Calculated properties

DFT (r2SCAN) predicts that an O atom (bonded to 1 In and 2 Ga; to 1 In, 2 Ga and 1 Zn without the defect; 2.48 Å from the defect) at an O vacancy (charge +2; the missing O was bonded to 2 In, 1 Ga and 1 Zn; nearest metals Zn at 2.5 Å, In at 2.5 Å, Ga at 2.7 Å, In at 2.8 Å and Zn at 3.1 Å) in a-InGaZnO<sub>4</sub> (remark: not checked against measurements; a learned potential made the glass; without the cell's charged background, about 0.2 eV higher per unit of positive charge; with the core hole its sign may differ) has an O 1s binding energy shift without final-state effects, relative to the O average in the defect-free film of 0.39 eV and an initial-state O 1s core-level shift (CLS) from the same atom's binding energy in the pristine structure of -0.01 eV.